Li₄Hg₃Sb (Im3̄m, cubic), partner: Mg(0001), face: (1 1 0) | r²SCAN+rVV10 | work of adhesion to Mg(0001) by r2SCAN+rVV10: 1.19 J/m²